MnRh5Ni2 [I4/mmm]; PBEsol; net moment 0.17 μB/atom
Cu2CdSnSe4 (copper cadmium tin selenide) [Pmm2], [001], [010] shear strain component = +3%; r2SCAN; mean distance to the nearest neighbour 2.453 Å; shortest distance from Se to its first shell of neighbours 2.390 Å; longest distance from Se to its first shell of neighbours 2.722 Å